the reaction MoO2Cl2* + BH2* → MoO2Cl* + BH2Cl* on Mo(321) / harmonic transition-state theory on optB88-vdW//rev-vdW-DF2 (remark: the same calculation in rev-vdW-DF2 missed its lab check on barriers; only an estimate, as no saddle converged; further bonds break past the saddle) / log10 of the forward rate constant in s⁻¹ (200 °C, per site at unit coverages) -3.8 / log10 of the forward rate constant in s⁻¹ (300 °C, per site at unit coverages) -0.9 / log10 of the forward rate constant in s⁻¹ (400 °C, per site at unit coverages) 1.1 / log10 of the backward rate constant in s⁻¹ (300 °C, per site at unit coverages) 6.9